Calculated properties

At the r²SCAN+rVV10 with HSE06 band edges level, Ru on Mo's site in 2H-MoSe2 in P63/mmc (remark: less sure for a partly filled d or f shell; a charge may not be stable) shows a (+2/+1) level relative to the valence band maximum of 0.16 eV and a (+2/+1) level's depth below the conduction band minimum of 1.23 eV.

At the r²SCAN+rVV10 level, Sn-substitutional Cd in freestanding ML 1T-SnSe2 (remark: such values missed their lab check) shows a (0/-1) level relative to the valence band maximum of 0.73 eV, a (0/-1) level's depth below the conduction band minimum of 0.37 eV, an ε(0/-1) vs. vacuum of -5.60 eV, a (-1/-2) level relative to the valence band maximum of 1.32 eV, a (-1/-2) level's depth below the conduction band minimum of -0.22 eV and an ε(-1/-2) vs. vacuum of -5.01 eV.